compound  space group  functional  E_mix (ref. Sr2PdNiAs4 and Ca2PdNiAs4, both Amm2) [meV per atom]
SrCaPdNiAs4  P1, triclinic  MACE-MPA-0 (machine-learned potential)  2.461